Computed values

[GGA-PBEsol] VSnS₄ (1 1 0) (Imma, #74), 4.9 Å film: density of states within about 0.2 eV of the Fermi level = 0.259 states/eV per atom, largest spin moment on one atom = 0.162 μB